Calculated properties

Q: What does r2SCAN+rVV10 give for monoclinic Pt$_{5}$B$_{2}$(11$\bar{1}$) surface (C2/c)?
A: The workfunction is 5.23 eV.